Simulation summary

With r2SCAN+rVV10 on rescaled rev-vdW-DF2 geometries, we obtain for Sn in place of one Si atom in the top plane of the Si-terminated C49-TiSi2(021) surface (axes a < c < b) (remark: the same calculation in rev-vdW-DF2 missed its lab check on pure metals; the real surface would probably be partly covered by its own adatoms) a substitutional energy of Sn at the Si site (reference states: crystalline α-Sn and Si) of -0.26 eV and an E_seg (vs. equivalent site 5.4 Å deep, negative when this site is preferred) of -1.84 eV.

Calculations on Zr substituting for one Mo atom at a depth of 1.2 Å in Si-terminated hexagonal MoSi2(10-11) with rev-vdW-DF2 (remark: this method missed its lab check on pure metals) yield a substitution energy of Zr for Mo relative to bulk Zr and bulk Mo of -0.49 eV and an E_seg (vs. equivalent site 4.6 Å deep, negative when this site is preferred) of -0.59 eV.